Na2Au [Fddd] by DFT (r2SCAN) => r2SCAN electron-phonon resistivity at room temperature in the lowest-resistivity direction 5.30 μΩ cm, maximum-to-minimum directional resistivity ratio from the r²SCAN functional 5.47, r2SCAN electron-phonon resistivity at 77 K in the Ziman approximation 1.99 μΩ cm, phonon-limited temperature coefficient of resistivity α (r2SCAN, 300 K) 0.344 % per K, Drude relaxation time at room temperature (r2SCAN) 20.8 fs, unscreened plasma frequency ω_p from the r²SCAN functional 5.01 eV
cubic VReRhGa [F-43m, No. 216] by DFT (r2SCAN) => r2SCAN electron-phonon resistivity at room temperature in the lowest-resistivity direction 47.51 μΩ cm, maximum-to-minimum directional resistivity ratio from the r²SCAN functional 1, r2SCAN electron-phonon resistivity at 77 K in the Ziman approximation 6.70 μΩ cm, phonon-limited temperature coefficient of resistivity α (r2SCAN, 300 K) 0.368 % per K, Drude relaxation time at room temperature (r2SCAN) 27.8 fs, unscreened plasma frequency ω_p from the r²SCAN functional 1.93 eV
rhombohedral Ni3Be2Si2 [R-3m, No. 166] by DFT (r2SCAN) => r2SCAN electron-phonon resistivity at room temperature in the lowest-resistivity direction 6.93 μΩ cm, maximum-to-minimum directional resistivity ratio from the r²SCAN functional 1.08, r2SCAN electron-phonon resistivity at 77 K in the Ziman approximation 0.59 μΩ cm, phonon-limited TCR at room temperature 0.43 % per K, Drude relaxation time at room temperature (r2SCAN) 21.5 fs, unscreened plasma frequency ω_p from the r²SCAN functional 5.59 eV
ThS [P63/mmc] by DFT (r2SCAN) => r2SCAN electron-phonon resistivity at room temperature in the lowest-resistivity direction 17.47 μΩ cm, maximum-to-minimum directional resistivity ratio from the r²SCAN functional 2.5, r2SCAN electron-phonon resistivity at 77 K in the Ziman approximation 5.21 μΩ cm, phonon-limited temperature coefficient of resistivity α (r2SCAN, 300 K) 0.358 % per K, Drude relaxation time at room temperature (r2SCAN) 10.7 fs, unscreened plasma frequency ω_p from the r²SCAN functional 3.96 eV
LiIr2Ge [Fm-3m] by DFT (r2SCAN) => r2SCAN electron-phonon resistivity at room temperature in the lowest-resistivity direction 2.89 μΩ cm, maximum-to-minimum directional resistivity ratio from the r²SCAN functional 1, r2SCAN electron-phonon resistivity at 77 K in the Ziman approximation 0.47 μΩ cm, phonon-limited temperature coefficient of resistivity α (r2SCAN, 300 K) 0.368 % per K, electron momentum relaxation time at room temperature (Drude model) 31.2 fs, unscreened plasma frequency ω_p from the r²SCAN functional 7.37 eV
Ti6BeTe2 [P-62m] by DFT (r2SCAN) => r2SCAN electron-phonon resistivity at room temperature in the lowest-resistivity direction 97.37 μΩ cm
cubic ThIn3 [Pm-3m, No. 221] by DFT (r2SCAN) => r2SCAN electron-phonon resistivity at room temperature in the lowest-resistivity direction 9.44 μΩ cm